DFT results

compound; symmetry; measured; functional; formation energy [eV per atom]
PtCaO3; Cmcm, orthorhombic; -; DFT (r2SCAN); -1.79
Ba3NaCl7; P6_3, hexagonal; -; r²SCAN+rVV10; -2.81
HgBi2Se2Cl4; Pnnm, orthorhombic; -; DFT (r2SCAN); -0.84
K2SO3; P-3m1; formation enthalpy = -266.9 kcal/mol (298 K); r²SCAN+rVV10; -1.91